Calculated properties

Crystal & Symmetry & Functional & Result \\
\hline
Ca2IrGa12 & P4/mmm & r2SCAN meta-GGA & Ir 5d electron count per atom (filled states) 8.1; normalized first moment of the occupied Ir 5d projected density of states about E_F -2.89 eV; Ga 4s electron count per atom (filled states) 1.1; normalized first moment of the occupied Ga 4s projected density of states about E_F -6.69 eV; Ga 4p electron count per atom (filled states) 2.2; normalized first moment of the occupied Ga 4p projected density of states about E_F -3.60 eV \\
hexagonal TiCoB & P-62m & r2SCAN meta-GGA & Ti 3d electron count per atom (filled states) 2.8; normalized first moment of the occupied Ti 3d projected density of states about E_F -2.65 eV; Co 3d electron count per atom (filled states) 7.8; normalized first moment of the occupied Co 3d projected density of states about E_F -2.46 eV; B 2p electron count per atom (filled states) 2.8; normalized first moment of the occupied B 2p projected density of states about E_F -3.53 eV \\